Calculated properties

## substrate-free HfO2 film 6 cation layers thick, cut parallel to the (010) plane of the monoclinic P21/c crystal, no adsorbates
HSE06 on r2SCAN+rVV10 geometries results
remark: not checked against measurements; the k-mesh can miss a band edge
mean ionization potential (IP) of the top and bottom surfaces: 9.12 eV
electron affinity referenced to the mean vacuum level of the two surfaces: 3.58 eV
calculated E_gap (counting any surface states): 5.54 eV

## β-Mo2N(001) surface reaction MoO2(NH2)Br2(ad) + H(ad) → MoO2(NH2)Br(ad) + HBr(ad) (Mo/N termination)
RPBE//rev-vdW-DF2 results
remark: this method puts whole depositions too far uphill
reaction energy with each species adsorbed separately: 0.92 eV

## amorphous SiO2 surface with an OH density of 4.1 nm⁻², reaction O-H* + HfCl4 → O-HfCl3* + HCl at a full inhibitor layer of methanesulfonic acid (bound by MeSO3H + OH* → CH3SO3* + H2O; 3.4 per nm²), less one molecule per cell,, slab cell with a surface area of 1.45 nm²
optB88-vdW//r2SCAN+rVV10 results
remark: not checked against measurements; one patch of a glass that a learned potential made; the slab has a lower form
transition-state level, with the zero of energy at the separated reactants: -0.40 eV
activation barrier from the adsorbed state: 0.76 eV
increase in TS energy caused by the inhibitor, relative to the uninhibited surface, each at its best site: 0.29 eV
ΔE, separated reactants → adsorbed products: -0.59 eV
reaction energy between isolated reactants and isolated products: -0.52 eV

## nitrided SiO2 on the polar faces of 4H-SiC, O atom (bonded to 3 Si at 1.82 to 1.86 Å; 4.2 Å from the defect's centre; 1.0 Å into the amorphous SiO2 from the interface at the Si face (0001) of 4H-SiC) at an O vacancy (charge +2; 3.0 Å into the amorphous SiO2 from the interface at the Si face (0001) of 4H-SiC) in a stack
HSE06 ΔSCF results
remark: atoms' shifts narrowly missed their lab check; one small model of the interface; not converged with the cell's size
core-level shift (CLS) of O 1s from its mean binding energy inside the pristine (defect-free) amorphous SiO2: 2.02 eV

## gas-phase reaction Ru(C6H6)(dmbd) → Ru(dmbd) + C6H6, dmbd: 2,3-dimethylbutadiene
a collision-limit estimate on ωB97M(2)//PBE0-D3(BJ) results
remark: not checked against measurements; far from the other functionals
log10 of an upper bound on the high-pressure rate constant in s⁻¹ at 200 °C: -19.7
log10 of an upper bound on the high-pressure rate constant in s⁻¹ at 300 °C: -12.9
log10 of an upper bound on the high-pressure rate constant in s⁻¹ at 400 °C: -8.2

## Ti-site-substituted SrTiO3 in the perovskite structure (7 Hf per 8 f.u.), one special quasirandom structure, stress-free geometry, space group P-1, pseudocubic a ≤ b ≤ c, mechanically clamped single domain at 0 K
LDA results
remark: the same calculation in r2SCAN+rVV10 missed its lab check; omits the quantum motion that keeps real SrTiO3 non-polar
⟨ε_s⟩: 41.8
static dielectric tensor component ε_aa: 42.6
static relative permittivity along the b axis: 43.3
ε_c(0): 39.5

## a-InGaZnO4 (cooling rate 3 K/ps), O atom (neighbours Ga at 1.86 Å (which has 4 O), In at 2.06 Å (5 O), In at 2.20 Å (5 O)), defect-free, quenched sample 2, rearranged to a lower-energy structure, broadened by 1 eV, energy axis aligned to the experimental ZnO peak
r2SCAN with a full core hole results
remark: not checked against measurements; a learned potential made the glass
peak absorption cross section at the oxygen K edge (1st peak out of 2): 0.80 Mb
absolute height of the 2nd of 2 peaks in the oxygen K-edge absorption spectrum: 1.02 Mb

## 3C-SiC (space group F-43m) doped with 1.5×10²¹ cm⁻³ B occupying 3.12% of the C sites, periodically repeated neutral dopants, lattice constants fixed at the undoped r2SCAN values, no SOC
r²SCAN results
remark: not checked against measurements; one dopant per cell can't show mixed charge states
number of free holes contributed by each dopant atom: 1

## W_Hf in free-standing monolayer 1T-HfS2
r2SCAN+rVV10 results
remark: a lower bound, as the guest's own compounds aren't counted; not checked against measurements
ΔE_f, neutral charge state, Hf-rich, W supplied by bcc W: 4.55 eV
ΔE_f, neutral charge state, S-rich, W supplied by bcc W: -0.66 eV

## atomic F adsorbed on Pt(111), with a quarter layer of O in fcc hollows (2×2), coverage 0.94 per nm²
rev-vdW-DF2 results
shortest adsorbate–surface F–Pt distance: 1.98 angstrom

## product complex for the gas-phase ligand-exchange reaction MoOCl4 + Zn(C2H5)2 → MoO(C2H5)Cl3 + Zn(C2H5)Cl, 2S+1 = 1
PBE0-D3(BJ)//ωB97X-D3(BJ) (ωB97X-V for some structures) results
remark: not checked against measurements
ΔH(298 K) relative to separated reactants: -153.7 kJ/mol

## Si(100)-(2×1) passivated with one Cl per dimer atom (two per dimer), etch step (*Ge)SiCl3 + Cl(g) → *Ge• + SiCl4(g) (Cl• breaking the last Si-Ge back bond, from the Si side; once the site has reacted with 2 Cl2; Ge in place of three of the site's Si neighbours), A = 1.18 nm² per surface cell
rev-vdW-DF2//r2SCAN+rVV10 results
remark: not checked against measurements; includes the strain of a crowded layer; without the halogen atom's spin-orbit coupling
adsorption energy of the unreacted molecule (negative = exothermic): -0.49 eV

## p-OSG (SiCOH) with 2 CH3 per 3 Si (cell composition Si27C18O45H54), reaction Si-CH3 + HCl → Si-Cl + CH4 of one molecule with one Si-CH3 bond, at the bond with the most stable TS found
PBE0-D3(BJ) on r2SCAN+rVV10 geometries results
remark: barely checked against measurements; the glass is a bond-switching model; probably about 0.2 eV too low, to judge by coupled cluster on molecules
ΔE‡ relative to the molecule's lowest minimum beside the bond: 1.93 eV

## Al2O3/In-terminated InP(001), Al atom (bonded to 5 O at 1.86 to 1.96 Å; 4.5 Å into the amorphous Al2O3 from the interface) in a stack
r2SCAN ΔSCF on HSE06 geometries results
remark: atoms' shifts narrowly missed their lab check; one small model of the interface; the frozen core made Al's shifts 12% off in test molecules
Al 2p core-electron binding energy shift (ΔCEBE), with the a-Al2O3 interior average set to zero: 0.38 eV

## 4H-carborundum, point defect Pd(Si), 4H, Si(h) site, charge state -1, 3 unpaired electrons, free-carrier scattering neglected, defect concentration 1×10²⁰ cm⁻³
PBEsol (partly with r2SCAN force constants) + T-matrix and Boltzmann transport results
remark: the same calculation in r2SCAN missed its lab check on dopants that give free carriers; the defect's scattering is probably a little low; leaves out scattering by the defect's spin or reorientation; from a small supercell, whose images affect the defect strongly
in-plane (⊥ c) lattice thermal conductivity at room temperature: 159 W/m-K
phonon thermal conductivity parallel to the c-axis at room temperature: 140 W/m-K

## cubic gallium(III) phosphide, point defect v(P), charge -2, spin 1/2, about C2 symmetry, nucleus: Ga with 3 P at 2.39 to 2.58 Å and 1 Ga at 2.73 Å, 3.25 Å from the atom with the most spin, mean of 2 alike
HSE06 results
remark: this charge is never the stable one; rough, as it's sensitive to the k-mesh; the isotropic part lacks core polarization
gallium-69 contact hyperfine constant: 359 MHz
b(⁶⁹Ga) (axial hf term, A∥ = a + 2b): 11.0 MHz

## gas-phase reaction Ti(CH2SiMe3)Cl3 → TiCl3 + CH2SiMe3
a collision-limit estimate on r2SCAN-D4//PBE0-D3(BJ) results
remark: not checked against measurements
log10 of an upper bound on the high-pressure rate constant in s⁻¹ at 200 °C: -6.5
log10 of an upper bound on the high-pressure rate constant in s⁻¹ at 300 °C: -1.9
log10 of an upper bound on the high-pressure rate constant in s⁻¹ at 400 °C: 1.3

## interstitial H near the a-Al2O3/a-In3GaZn2O8 interface, on the a-In3GaZn2O8 side, 0.5 Å from interface 1, bonds: 1 O at charge +1, 1 In and 1 Zn at charge -1
r²SCAN results
remark: one site in one model; one charge is only metastable; its depth differs with its charge; the same calculation in HSE06 missed its lab check
(+1/0) charge transition level above the a-In3GaZn2O8 VBM: 4.07 eV
(+1/-1) charge transition level above the a-In3GaZn2O8 VBM: 2.35 eV

## polar orthorhombic (Pca21) ZrO2 with Ce on 6.25% of the cation sites, (001) film at +1% biaxial strain, one quasi-random Zr30Ce2O64 cell, lowest unconstrained path found for polarization reversal in 32 formula units
r2SCAN+rVV10 results
volume per cation site at the transition state: 34.93 Å3
calculated E_gap (at the transition state): 2.58 eV

## SiH3 adsorbed on bare Mo(110), coverage 0.89 per nm², intact
r2SCAN+rVV10 results
remark: at best metastable, as a reacted form is lower in r2SCAN+rVV10
E_def,surf: 0.12 eV
energy cost of distorting the adsorbate from its free geometry to its adsorbed geometry: 0.98 eV
interaction energy of the deformed adsorbate and surface: -5.13 eV
E_ads,nl (nonlocal dispersion part of the adsorption energy): -0.25 eV
adsorption-induced change in zero-point energy: 0.03 eV
highest harmonic ν̃ of the adsorbate: 2194 cm-1

## polar orthorhombic (Pca21) ZrO2 with Ga on 6.25% of the cation sites and Nb on 6.25% of the cation sites, stress-free, one quasi-random Zr28Ga2Nb2O64 cell, uniform polarization reversal with the polar and spacer layers swapping roles
r2SCAN+rVV10 results
remark: not checked against measurements
E_reversed − E_initial (dopants fixed in place): 8.7 meV per formula unit
switched charge density along c divided by two (P_s): 48.3 μC cm⁻²

## h-BN-like GaN with 8.33% Dy substitution on the cation sublattice, layers constrained to be planar, fully relaxed Ga44Dy4N48 supercell, one special quasi-random structure
PBEsol results
remark: not checked against measurements
a-axis lattice constant: 3.371 angstrom
c-axis lattice constant: 4.716 angstrom

## a 4-atom Al cluster on Ru(0001), with a quarter layer of O in hcp hollows (2×2), lowest form found, unreacted with the surface
RPBE results
remark: the same calculation in r2SCAN+rVV10 missed its lab check; a larger cell may hold a lower, longer shape; rests on an intact structure that is metastable against reacting with the surface
energy per atom to break the cluster up completely into isolated adatoms on the surface: 0.13 eV
energy required to detach a single atom from the cluster onto the bare surface as an isolated adatom: 0.24 eV
formation energy per metal atom (reference: bulk metal): -0.32 eV
binding energy per atom relative to free atoms (positive = bound): 3.48 eV
fragmentation energy, N → 2 + 2 atoms, both fragments adsorbed: 0.55 eV

## pair of neutral F and Pb atoms in vacuum, spin treatment: unrestricted, state: lowest found
scalar-relativistic r2SCAN results
net number of unpaired electrons at 0.7 Å: 1
net number of unpaired electrons at 0.8 Å: 1
net number of unpaired electrons at 0.9 Å: 3
net number of unpaired electrons at 1 Å: 3
net number of unpaired electrons at 1.1 Å: 1
net number of unpaired electrons at 1.2 Å: 1

## fluorine substituting for oxygen in amorphous indium gallium zinc oxide (In:Ga:Zn = 4:2:3)
HSE06 (relaxed in HSE06) results
remark: a learned potential made the glass; not checked against measurements
standard deviation over sites of the reaction energy for filling the O vacancy from ½F2 (charge 0 when empty, +1 when filled, Fermi level at the CBM): 0.28 eV

## I-transfer step from adsorbed CH3I to the Cu(111) surface, CH3I* → CH3* + I*
harmonic transition-state theory on rev-vdW-DF2 results
remark: this method missed its lab check on barriers
log10 k_f(200 °C) in s⁻¹: 6.3
log10 k_f(300 °C) in s⁻¹: 7.4
log10 k_f(400 °C) in s⁻¹: 8.2
log10 of the backward rate constant in site⁻¹ s⁻¹ at 300 °C and unit coverages: -0.6
log10 of the fraction of gas-phase collisions with the surface that lead to reaction at 300 °C: -2.6

## gaseous dichlorosilane (SiH2Cl2), Si atom (bonded to 2 H and 2 Cl), isolated gas-phase molecule
r2SCAN+rVV10 results
Si–H bond length: 1.47 angstrom
Si–Cl bond length: 2.04 angstrom

## La- and Ta-codoped o-Hf0.5Zr0.5O2 (Pca2₁), La at 12.5% and Ta at 12.5% of the cation sublattice, fully relaxed Hf12Zr12La4Ta4O64 supercell, one special quasi-random structure
PBEsol results
remark: not checked against measurements; the polar phase is strongly distorted
average ion-clamped dielectric constant ε_∞: 5.30

## the gas-phase dissociative ionization e⁻ + WO(OMe) → W(OMe)⁺ + O + 2 e⁻
ωB97M-V//ωB97X-D3(BJ) results
remark: not checked against measurements
thermodynamic energy threshold E_thr at 0 K: 14.66 eV

## fragmentation SiHN(CH3)2(a) → N(CH3)2(a) + SiH(a) on (210)-oriented HfSi with silicon termination (axis convention b < c < a)
rev-vdW-DF2 results
remark: not checked against measurements
reaction energy with each species adsorbed separately: 0.66 eV

## N-containing SiO2 on Si(001), Si dangling bond (backed by three Si, a model of the Pb1 centre) near the interface, 0.6 Å from interface 2 on the Si side
HISS results
remark: one site in one model; shallow levels aren't counted
equilibrium charge state at E_F = E_VBM of Si: 0.00 e
stable charge state at the Si CBM: -1 e

## theta-aluminium oxide, v(Al)-F(O) associate, lowest formation energy configuration for each q
HSE06 results
remark: not checked against measurements
defect relaxation volume in charge state -2 at E_F = E_VBM: -2.1 Å3
relaxation volume of the defect with charge -2, electron chemical potential at the CBM: -16.7 Å3
dΔE_f/dε for (001) in-plane biaxial strain (positive in tension), q = -2, ε_F = 0 at the VBM: 217 meV/%
strain coefficient of the formation energy for uniaxial stress along [100], tension positive, charge state q = -2, E_F = VBM: -48 meV/%